Q: What does GGA-PBEsol give for Cu solute at the fcc Ir Σ7 (321)[1̄11] STGB (1.21 solute atoms per nm²) (remark: the same calculation in r2SCAN missed its lab check)?
A: The energy change on moving the solute from its most stable bulk Ir site to the most stable segregation site (negative if bound) is -0.15 eV.

Task: estimate the r2SCAN on HSE06 geometries result for Al substituting for Ga adjacent to Fe substituting for Ga in beta-gallium oxide (charge +1, spin 2, on the Ga site with 6 O at a mean 2.00 Å and the Ga site with 6 O at a mean 2.00 Å, about C1 symmetry, nucleus: O with 1 Fe at 1.86 Å and 2 Ga at 1.88 to 1.89 Å, 1.86 Å from the atom with the most spin) (remark: the ground state is unsure).
Answer: ¹⁷O NQCC 6.29 MHz and atomic spin population (Voronoi partitioning) 0.072 electrons